Computed values

Crystal; Symmetry; System; Functional; Remark; ω_max(Γ) [cm^-1]; observed
Au₂HgSnTe₄ (gold mercury tin telluride); I4̄2m, tetragonal; -; MACE-MPA-0 (machine-learned potential); without LO-TO splitting; 138; -
rhombohedral BiFeO3; R3c; -; r2SCAN; without LO-TO splitting; 630; highest zone-centre phonon 598.84 cm⁻¹ (R3c, E mode, highest Raman-active mode)
CdGa₂Te₂Se₂; C2, monoclinic; -; PBEsol; without LO-TO splitting; 234; -
YGe3; Cmcm; -; HSE03; without LO-TO splitting; 254; -
SnGe₄Se₄Te; R3m, rhombohedral; -0.75% biaxial strain in the (0001) plane; r2SCAN; without LO-TO splitting; 208; -
CuSiO₃; Pmma, orthorhombic; +1.5% uniaxial strain along [010]; PET-OMat-S+D3(BJ) (machine-learned potential); "not the ground state; without LO-TO splitting"; 959; -
Ga₂AlP₂As; P3̄m1, trigonal; on the lattice of In2AlP2As; r2SCAN; without LO-TO splitting; 228; -
BiTeS; C2/m, monoclinic; +2.4% uniaxial strain along [010]; PBEsol; without LO-TO splitting; 182; -